DFT results

CuF (copper(I) fluoride) in No. 139
functional: HSE06
net magnetic moment: 0.00 μB/atom

FrFeF₆ in No. 148
functional: HISS
net magnetic moment: 0.38 μB/atom